Calculated properties

| Compound | Symmetry | System | Theory | E (small strain) [GPa] |
|---|---|---|---|---|
| zirconium oxide (ZrO2) | P21/c, No. 14 | baddeleyite lattice, a < b < c, β = 99°, stretched along [001], other σij = 0 | r2SCAN | 170 |
| strontium difluoride (SrF2) | Fm-3m, No. 225 | CaF2-type, under uniaxial tensile stress along [100] | r2SCAN | 101 |
| CuPd | Pm-3m, No. 221 | under uniaxial tension along [111], all other stress components relaxed | r2SCAN | 240 |
| germanium(II) telluride (GeTe) | R3m, No. 160 | polar rhombohedral structure, in compression along [10-10], other stresses relaxed | r2SCAN | 65 |
| beryllium selenide (BeSe) | F-43m, No. 216 | under uniaxial tension along [110], all other stress components relaxed | r2SCAN | 143 |